Calculated properties

Formula & Symmetry & Functional & Lowest optical phonon at the zone centre (negative if imaginary) [cm⁻¹] & Mean lattice thermal conductivity at 300 K [W/(m K)] & Lattice thermal conductivity across the c axis at 300 K [W/(m K)] & Mean lattice thermal conductivity at 300 K with a single isotope of each element [W/(m K)] \\
\hline
In$_{4}$ScN$_{5}$ & I$\bar{4}$m2, tetragonal & PBEsol & 72.43 & 47.55 & 56.87 & 47.85 \\